Computed values

With PBEsol+D3(BJ), we obtain for the (100) facet of InGaP2 (space group Pmn21, no. 31) (6.0-Å-thick slab) an ionization potential of 5.31 eV.
Measurements on SiO2 (amorphous) find an ionisation energy of 9.4 eV. With HSE06@PBE, we obtain for the (0001) facet of alpha-quartz SiO2 (space group P3221, no. 154) (5.5-Å-thick slab) an ionization potential of 9.62 eV.